Computed values

At the PBE level, the (110) facet of zircon (ZrSiO$_{4}$) (9.4 Å thick) (remark: doubtful: it includes the strain energy of another functional's geometry) shows a γ$_{surf}$ of 1.09 J m-2. At the rigid-ion Morse (force field) level, the (100) facet of tetragonal O6 Sr2 Ti1 Zr1 in I4/m (8.5 Å thick) shows a γ$_{surf}$ of 1.72 J m-2. According to LDA, the (001) facet of orthorhombic C3 Nb1 Ta2 in Immm (14.2 Å thick) (remark: doubtful: it includes the strain energy of another functional's geometry) has a γ$_{surf}$ of 4.02 J m-2. At the PBE level, the (001) facet of rock-salt gallium nitride (6.3 Å thick) (remark: doubtful: it includes the strain energy of another functional's geometry) shows a γ$_{surf}$ of 0.82 J m-2. According to PET-OMat-S (machine-learned potential), the (010) surface of orthorhombic Cu2GeSe3 in Imm2 (17.8 Å film) has a γ$_{surf}$ of 0.25 J m-2. At the PBEsol level, the (001) facet of scheelite-type lead tungstate in I4$_{1}$/a (12.3 Å thick) (remark: doubtful: it includes the strain energy of another functional's geometry) shows a γ$_{surf}$ of 0.36 J m-2. According to LDA, the (11$\bar{2}$0) facet of trigonal Al1 As3 Ga1 In1 in P3m1 (8.2 Å thick) (remark: doubtful: it includes the strain energy of another functional's geometry) has a γ$_{surf}$ of 0.72 J m-2. At the PBE level, the (110) facet of orthorhombic Al1 Ga1 Ti2 in Pmmm (11.6 Å thick) shows a γ$_{surf}$ of 1.63 J m-2. According to PET-OMAD-S (machine-learned potential), the (10$\bar{1}$0) facet of rhombohedral Cu1 Ta1 in R$\bar{3}$m (5.7 Å thick) has a γ$_{surf}$ of 2.02 J m-2. At the PBEsol level, the (110) facet of tetragonal Hf2 Rh1 V1 in P4/mmm (6.8 Å thick) shows a γ$_{surf}$ of 2.26 J m-2. According to PBE, the (010) facet of M'-yttrium tantalate in P2/c (16.3 Å thick) (remark: doubtful: it includes the strain energy of another functional's geometry) has a γ$_{surf}$ of 0.60 J m-2. According to WC, the (001) facet of B20 cobalt monosilicide (8.8 Å thick) (remark: doubtful: it includes the strain energy of another functional's geometry) has a γ$_{surf}$ of 2.35 J m-2.